Simulation summary

crystal, space group, theory, remark, result
Mg5Ag5Zn2, R-3m, r2SCAN meta-GGA, -, mean Bader charge (Mg) 1.53 e; mean Bader charge (Ag) -1.36 e; mean Bader charge (Zn) -0.44 e
IrZr2Si2, Immm, r2SCAN meta-GGA, -, interband ε2 (3 eV) 11; interband ε2 (5 eV) 11
Ca2NiPtO6, C2/m, r²SCAN+U, -, plasma frequency 1.34 eV; rms Fermi velocity 1.35 ×10⁵ m/s; resistivity times mean free path 40.3 ×10⁻¹⁶ Ω m²; lowest plasma frequency 1.21 eV; highest plasma frequency 1.46 eV; resistivity times mean free path along best axis 35.1 ×10⁻¹⁶ Ω m²
NiBiAgTe3, Pnma, r²SCAN+rVV10, -, states at the Fermi level 0.22 per eV per atom
AlCaF5, Immm, r2SCAN meta-GGA, -, electron mass (along b) 0.56 m_e; electron mass (along a) 0.62 m_e; electron mass (along c) 0.69 m_e
Au3Mg2Y, P-3m1, r2SCAN meta-GGA, -, permittivity at 633 nm (ε1) -14; permittivity at 633 nm (ε2) 9.0
Sc4AuIn3, P4/mmm, r2SCAN meta-GGA, "metallic, and in good metals electrons carry most of the heat", electronic thermal conductivity by Wiedemann Franz at 300 K (PBEsol) 18 W/(m K); bulk over shear modulus 2.45; longitudinal sound speed 4.15 km/s; transverse sound speed 2.13 km/s; mean sound speed 2.39 km/s; Debye temperature 255 K; minimum lattice thermal conductivity 0.60 W/(m K)
Al2MnBr2Cl6, C2/m, r²SCAN+U+rVV10, -, elastic constant (C44) 2.2 GPa; elastic constant (C55) 5.2 GPa; elastic constant (C66) 5.5 GPa; elastic constant (C15) -2.6 GPa; elastic constant (C25) 0.0 GPa; elastic constant (C35) -0.1 GPa